DFT results

With DFT-r2SCAN, we obtain for the La17Sc6MoO36(001) surface (P1, no. 1) (remark: may be polar) a specific surface energy of 0.99 J m⁻².
With DFT-r2SCAN, we obtain for the Zr6CO(11-26) surface (R32, no. 155) a specific surface energy of 1.84 J m⁻².